DFT results

| Formula | Symmetry | Case | Functional | Remark | Result |
|---|---|---|---|---|---|
| α-AlF3(01-12) with an added AlF3 monomer | - | ligand transfer F* + HCOOH → HCOO* + HF, which hands HCOO to the added Al atom (originally bonded to 5 F), cell area 1.92 nm² | rev-vdW-DF2//r²SCAN+rVV10 | r2SCAN+rVV10 missed its lab check on barriers; a higher saddle may lie on the way; a lower path may exist; the barrier may be largely the molecule's release from another site; the product has a lower form | overall energy barrier, desorption included (largest energy rise from any state to any later state) 2.44 eV |
| the gas-phase dissociative ionization e⁻ + Sn(NMe2) → Sn + NMe2⁺ + 2 e⁻ | - | - | r²SCAN-D4//ωB97X-D3(BJ) | not checked against measurements; an atom's spin-orbit lowering may be too small; a ground state's spin is unsure; the ion is taken intact, though it has a lower isomer | thermochemical threshold Eth(0 K) 11.05 eV |
| first intermediate in the aqueous cleavage of the Si-H bond of Si(AsH2)(SiH3)(OH)-H (a cluster model of silicon with arsenic) by F⁻ | - | 3 further explicit waters, etchant at 1 mol/L, associative path; at this point: adduct | B3LYP-D4/C-PCM | - | Si–H distance to the leaving group 1.491 Å; length of the new Si-F bond 1.797 Å; angle subtended at the central atom by the added group and the leaving group 89 ° |
| m-HfO2(001) between two Ti3AlC(001) contacts | - | Al on Hf's site (2.8 Å into the monoclinic HfO2(001) from the electrode's outer plane; nearest its centre are Al at 0.0 Å, O at 1.8 Å and O at 1.8 Å) in a stack | PBEsol on r²SCAN geometries | atoms' shifts narrowly missed their lab check; one small model of the interface; the stack's own moments are left out | initial-state O 1s binding energy shift due to the defect, for a single atom 3.3 Å from the defect centre -0.09 eV; initial-state Ti 2p binding energy shift due to the defect, for a single atom 3.3 Å from the defect centre 0.23 eV; defect-induced Hf 4f XPS binding energy shift in the initial-state approximation for the one atom of the lower-valued of 2 types located 3.4 Å from the center of the defect -0.08 eV; defect-induced Hf 4f core-level binding energy shift (initial-state approximation, single atom at 3.4 Å from the defect centre, higher-valued of 2 groups there) -0.02 eV; initial-state Al 2p binding energy shift due to the defect, for a single atom 3.5 Å from the defect centre -0.01 eV; initial-state Ti 2p binding energy shift due to the defect, for a single atom 3.5 Å from the defect centre -0.02 eV |
| AlN | - | nitrogen self-interstitial, charge -2, spin 1/2, about Cs symmetry, nucleus: Al with 5 N at 1.90 to 1.99 Å, 1.9 Å from the atom with the most spin, mean of 2 alike | DD-PBE0 on HSE06 geometries | this charge is never the stable one | ²⁷Al quadrupolar coupling constant 7.18 MHz; net unpaired spin inside the atomic Voronoi polyhedron -0.002 electrons |
| SiCl3CH3(a) → SiCl2CH3(a) + Cl(a) on NiSi(111)-Ni/Si | - | - | rev-vdW-DF2 | this method missed its lab check | activation energy from the adsorbed reactant 0.60 eV; transition-state energy relative to the gas-phase reactant 0.15 eV |
| Rh | Fm-3m | free-standing 1.21 nm thick (110) film, 9 atomic planes, ordered array of 9.8 O adatoms per nm² on the upper surface | r²SCAN | not checked against measurements; magnetic here, unlike the bulk, perhaps spuriously | adsorption energy per O atom relative to ½ O2 (negative = bound, no ZPE) -1.65 eV |
| amorphous indium gallium zinc oxide with an atomic ratio of In:Ga:Zn = 2:2:1 | - | In atom (bonded to 6 O; 2.63 Å from the defect) at interstitial H (charge +1; as a hydroxyl; nearest metals In at 2.3 Å, Ga at 2.6 Å, In at 2.6 Å, In at 2.7 Å and Ga at 2.9 Å) | HSE06 on r²SCAN geometries | such values missed their lab check, which had only other elements; a learned potential made the glass | quadrupole coupling constant C_Q of ¹¹⁵In -205 MHz |
| gas-phase dissociative ionization e⁻ + ZrCl2(OEt) → ZrCl2⁺ + OEt + 2 e⁻ | - | - | PBE0-D3(BJ)//ωB97X-D3(BJ) | not checked against measurements; a structure keeps a stray imaginary mode | thermochemical threshold Eth(0 K) 12.30 eV |
| isolated neutral Se–Sr diatomic system | - | state: lowest found, energy reference: free atoms | scalar-relativistic r²SCAN | not checked against measurements | interatomic potential energy U(r) at r = 1.3 Å 51.57 eV; interatomic potential energy U(r) at r = 1.4 Å 35.17 eV; interatomic potential energy U(r) at r = 1.5 Å 23.67 eV; interatomic potential energy U(r) at r = 1.6 Å 15.73 eV; interatomic potential energy U(r) at r = 1.8 Å 5.568 eV; interatomic potential energy U(r) at r = 2 Å 0.164 eV |
| HfVP | Pnma | r2SCAN structure, axes b < a < c | r²SCAN | - | Sharvin conductance per unit area through the (001) plane 0.352 ×10¹⁵ S/m²; Sharvin conductance per unit area through the (100) plane 0.367 ×10¹⁵ S/m²; Sharvin conductance per unit area through the (010) plane 0.310 ×10¹⁵ S/m²; Sharvin conductance per unit area through the (110) plane 0.322 ×10¹⁵ S/m²; Sharvin conductance per unit area through the (101) plane 0.359 ×10¹⁵ S/m²; Sharvin conductance per unit area through the (011) plane 0.315 ×10¹⁵ S/m² |
| HMe-amd adsorbed on Ru/Si-terminated CsCl-type RuSi(110) | - | HMe-amd: N,N'-dimethylacetamidine | r²SCAN+rVV10//rev-vdW-DF2 | the same calculation in rev-vdW-DF2 missed its lab check on binding energies | harmonic Gibbs free energy of adsorption at 10 Pa and 200 °C -0.07 eV; harmonic Gibbs free energy of adsorption at 10 Pa and 300 °C 0.20 eV; harmonic Gibbs free energy of adsorption at 10 Pa and 400 °C 0.48 eV |